First-principles data

In3AlSc2Y2N8 [P2, #3] was studied in r²SCAN (remark: doubtful: the cell and its end members may not have kept one structure), where its excess enthalpy over a mechanical mixture of Cmm2 Y2Sc3In3N8 and Cmm2 Y2Al3In3N8 equals 72.39 meV/atom.

Within GGA-PBE, In3Al2ScY2N8 [Cmm2, #35] (remark: doubtful: the cell and its end members may not have kept one structure) is found to have an excess enthalpy over a mechanical mixture of Cmm2 Y2Sc3In3N8 and Cmm2 Y2Al3In3N8 of 146.0 meV/atom.